Compound; Case; Theory; Remark; Elastic constant C11 [GPa]; Elastic constant C22 [GPa]; Elastic constant C33 [GPa]; Elastic constant C23 [GPa]; Elastic constant C13 [GPa]; Elastic constant C12 [GPa]
polar orthorhombic (space group No. 29) Hf0.5Zr0.5O2 co-substituted with La (12.5% of cation sites) and Si (6.25% of cation sites) plus compensating O-site vacancies (3.12% of O sites); cell and ions relaxed to zero stress, single Hf13Zr13La4Si2O62 SQS cell, single-domain state, 1 along the long axis, 3 along P measured from the fluorite phase; hybrid DFT (HSE06); "not checked against measurements; the polar phase is strongly distorted"; 270; 300; 304; 103; 95; 106